First-principles data

non-crystalline HfO$_{2}$ with 6.7 surface OH groups per square nanometer, reaction C8H11O2Si* + H2O → C8H12O3Si + H* at a full inhibitor layer of trimethoxy(phenyl)silane (bound by SiPh(OMe)3 + H* → SiC8H11O2* + CH4O; 2.5 per nm²), 1.19 nm² cell
functional: rev-vdW-DF2//r2SCAN+rVV10
remark: r2SCAN+rVV10 missed its lab check on layers' densities and losses; a higher saddle may lie on the way; one patch of a glass that a learned potential made
barrier height measured from the adsorbed state: 1.41 eV
transition-state level, with the zero of energy at the separated reactants: 0.82 eV

2×1 reconstruction of the Si$_{0.5}$Ge$_{0.5}$ (100) surface terminated with one hydrogen per dimerized atom, reaction Ge-H* + MoCl5 → Ge-Cl* + MoHCl4, 1.22 nm² cell
functional: optB88-vdW//r2SCAN+rVV10
remark: r2SCAN+rVV10 missed its lab check on barriers; one random arrangement of the alloy
barrier height measured from the adsorbed state: 0.62 eV
transition-state level, with the zero of energy at the separated reactants: -0.37 eV

amorphous SiO2 with 4.1 OH per nm², reaction C6H15Si* + H2 → C6H16Si + H* at a full inhibitor layer of butyl(dimethylamino)dimethylsilane (bound by SiMe2(nBu)(NMe2) + H* → SiC6H15* + C2H7N; 2.1 per nm²), 1.45 nm² cell
functional: rev-vdW-DF2//r2SCAN+rVV10
remark: r2SCAN+rVV10 missed its lab check on layers' densities and losses; one patch of a glass that a learned potential made; the slab has a lower form
barrier height measured from the adsorbed state: 2.42 eV
transition-state level, with the zero of energy at the separated reactants: 2.40 eV
reaction energy with the products still adsorbed, referenced to the separated reactants: 1.16 eV
ΔE, separated reactants → separated products: 1.66 eV
energy required to desorb the gaseous product: 0.50 eV

β-Si3N4(0001) with 6.0 Cl and 6.0 NH per nm², reaction MoF6 → MoF5(Cl)* + F* (in which the surface's Si-Cl bond parts, with what it took from the surface in brackets), 1.50 nm² cell
functional: r2SCAN+rVV10
remark: this method missed its lab check on barriers
barrier height measured from the adsorbed state: 1.69 eV
transition-state level, with the zero of energy at the separated reactants: 1.43 eV

Si(100)-(2×1), with one H on each dimer atom, carrying the product of Si-H* + MoO2Cl2 → Si-MoO2Cl* + HCl (with one of its O inserted into a bond of the surface), reaction MoOCl(μ-O)* + H2 → MoHCl(OH)(μ-O)*, 1.18 nm² cell
functional: HSE06-D3(BJ)//r2SCAN+rVV10
remark: not checked against measurements; a barrierless path may exist; a spin crossing wasn't calculated; its electronic state is in doubt; the path was followed in a higher electronic state; the precursor's own reaction is doubtful
barrier height measured from the adsorbed state: 1.09 eV
largest barrier from any local minimum along the path: 1.60 eV

pristine W(110), reaction WF6 → WF5* + F*, 1.13 nm² cell
functional: rev-vdW-DF2//r2SCAN+rVV10
remark: r2SCAN+rVV10 missed its lab check on barriers; a lower, reacted state exists
barrier height measured from the adsorbed state: 0.08 eV

bare TiN(100), reaction C5H9O2* → C5H9O* + O* at a full inhibitor layer of pivalic acid (bound by tBuCOOH → C5H9O2* + ½ H2; 3.9 per nm²), 1.78 nm² cell
functional: RPBE//r2SCAN+rVV10
remark: r2SCAN+rVV10 missed its lab check on layers' densities and losses
reaction barrier: 2.22 eV

pristine Ru(0001), reaction C2H5S* → C2H4 + SH* at a full inhibitor layer of diethyl sulfide (bound by Et2S → C2H5S* + C2H5*; 2.5 per nm²), 1.57 nm² cell
functional: RPBE//r2SCAN+rVV10
remark: r2SCAN+rVV10 missed its lab check on layers' densities and losses; the reference surface relaxed to a lower form
reaction barrier: 1.30 eV
reaction energy ΔE, products in the adsorbed state: 1.09 eV
reaction energy with products at infinite separation: 0.78 eV
energy required to desorb the gaseous product: -0.31 eV

amorphous WO3 with 4.1 OH per nm² (a model of tungsten's native oxide), carrying the product of O-H* + Ru(dmpd)2 → O-Ru(dmpd)* + Hdmpd, reaction Ru(dmpd)* + H2 → RuH* + Hdmpd, 1.46 nm² cell
functional: r2SCAN+rVV10
remark: not checked against measurements; one patch of a glass that a learned potential made; the precursor's own reaction is doubtful
barrier height measured from the adsorbed state: 0.36 eV
transition-state level, with the zero of energy at the separated reactants: -0.20 eV
reaction energy with the products still adsorbed, referenced to the separated reactants: -0.38 eV

pristine Mo(110), reaction C2H5O* → C2H4 + OH* at a full inhibitor layer of ethanol (bound by EtOH → C2H5O* + ½ H2; 5.9 per nm²), 1.54 nm² cell
functional: rev-vdW-DF2//r2SCAN+rVV10
remark: r2SCAN+rVV10 missed its lab check on layers' densities and losses; the reference surface relaxed to a lower form
reaction barrier: 1.01 eV
largest barrier from any local minimum along the path: 1.71 eV
reaction energy ΔE, products in the adsorbed state: 0.75 eV
reaction energy with products at infinite separation: 1.16 eV
energy required to desorb the gaseous product: 0.42 eV

wurtzite CoO(0001) with 5.7 bridging OH per nm² (a model of cobalt's native oxide), reaction O-H* + Mo(NtBu)2(NMe2)2 → O-Mo(NtBu)(NHtBu)(NMe2)2* (Mo(NtBu)2(NMe2)2 = bis(tert-butylimido)bis(dimethylamido)molybdenum), 1.40 nm² cell
functional: rev-vdW-DF2//r2SCAN+rVV10
remark: r2SCAN+rVV10 missed its lab check on barriers; this method nearly closes the oxide's gap
barrier height measured from the adsorbed state: 0.32 eV
transition-state level, with the zero of energy at the separated reactants: -1.10 eV

bare NiSi(010), in the setting Pnma, whose b is the shortest axis, reaction Ru(EtCp)2 → Ru(EtCp)* + EtCp* (Ru(EtCp)2 = bis(ethylcyclopentadienyl)ruthenium), 1.13 nm² cell
functional: RPBE//r2SCAN+rVV10
remark: r2SCAN+rVV10 missed its lab check on barriers; a higher saddle may lie on the way; crowded by its periodic images; the adsorbed molecule has a nearly broken bond; the slab has a lower form
barrier height measured from the adsorbed state: 0.20 eV

NiAl(110) (clean surface), reaction BuSH → SH* + C4H9* (BuSH = butanethiol), 0.92 nm² cell
functional: r2SCAN+rVV10
remark: this method missed its lab check on barriers
barrier height measured from the adsorbed state: 0.97 eV
transition-state level, with the zero of energy at the separated reactants: 0.00 eV

4H-SiC(0001) with 1 ML of H (one atop each surface Si), reaction Si-H* + HfCp(NMe2)3 → Si-Hf(C5H5)(NMe2)2* + HNMe2 (HfCp(NMe2)3 = (cyclopentadienyl)tris(dimethylamido)hafnium), 0.98 nm² cell
functional: optB88-vdW//r2SCAN+rVV10
remark: r2SCAN+rVV10 missed its lab check on barriers; from a constrained structure, not a true saddle; on the hexagonally stacked one of this polytype's two terraces
barrier height measured from the adsorbed state: 1.75 eV
transition-state level, with the zero of energy at the separated reactants: 0.92 eV

pristine Cu(100), reaction HfCp(NMe2)3 → C11H22HfN3* + H* (by C-H scission; HfCp(NMe2)3 = (cyclopentadienyl)tris(dimethylamido)hafnium), 1.01 nm² cell
functional: r2SCAN+rVV10
remark: this method missed its lab check on barriers; crowded by its periodic images; the adsorbed molecule has a nearly broken bond
barrier height measured from the adsorbed state: 1.20 eV